* CaThTe3 [C2/m]: DFT (r2SCAN) net moment 0.0 μB per atom
* Na3AsS4 [Cmc21]: DFT (r2SCAN) net moment 0.0 μB per atom
* n = 2 Ruddlesden–Popper Sr3Ti2O7: DFT (r2SCAN) net moment 0.0 μB per atom
* LiYF4 [P4/nbm]: DFT (r2SCAN) net moment 0.0 μB per atom
* Y2RuPd [Fm-3m]: r²SCAN+rVV10 net moment 0.0 μB per atom
* Ca3YNi6 [P2/m]: DFT (r2SCAN) net moment 0.0 μB per atom
* Na3ErCl6 [Fddd]: r²SCAN+rVV10 (remark: 4f moments left out) net moment 0.0 μB per atom
* K2Pd6Sb [C2/m]: DFT (r2SCAN) net moment 0.0 μB per atom
* TlVO3 [Pbcm]: DFT (r2SCAN) net moment 0.0 μB per atom
* vacancy-ordered double perovskite K2PdCl6: r²SCAN+rVV10 net moment 0.0 μB per atom
* Ba3PbNd8Pd4O20 [Pc]: DFT (r2SCAN) (remark: 4f moments left out) net moment 0.0 μB per atom
* Pt8In2P [P4/mmm]: DFT (r2SCAN) net moment 0.0 μB per atom
* CaLaSi2 [Pmmn]: DFT (r2SCAN) (remark: the magnetic order is undecided) net moment 0.1 μB per atom
* CaMn4Al8H [I4/mmm]: DFT (r2SCAN) net moment 0.0 μB per atom
* MgNbF6 [P4/m]: DFT (r2SCAN) (remark: the magnetic order is undecided) net moment 0.1 μB per atom
* Ba2ScGaO5 [Imma]: DFT (r2SCAN) net moment 0.0 μB per atom